DFT results

r2SCAN+rVV10 run on amorphous Si3N4 with 4.3 NH2 and 4.3 NH per nm², (tert-butyl)phosphine adsorbed, 1.16 nm² cell (remark: one patch of a glass that a learned potential made; the slab has a lower form) finished: closest P···H contact, P of the molecule to H of the surface = 2.58 Å, net Bader charge on the adsorbed molecule = 0.01 e